First-principles data

MgNi2Ga [P63/mmc]; PET-OMat-S (machine-learned potential); elastic tensor component C44 41.95 GPa; νH 0.286; longitudinal acoustic velocity (polycrystalline average) 5.069 km s⁻¹; isotropic aggregate VS 2.775 km s⁻¹; Debye characteristic temperature from elastic data 380.8 K